We ran DFT-PBEsol on Mg2NiCu3 (space group R-3m) (on the lattice of Mg2IrCu3) and found that its D(E) averaged from about 0.2 eV below to about 0.2 eV above E_F is 0.333 states/eV per atom, its Drude plasma energy ħω_p averaged over directions is 4.955 eV, its bare in-plane plasma frequency ω_p,ab is 5.599 eV, its Drude plasma energy ħω_p along the c axis is 3.308 eV, its ρ × λ (directional average) is 13.74 10⁻¹⁶ Ω m² and its resistivity–mean free path product in the basal plane is 11.09 10⁻¹⁶ Ω m².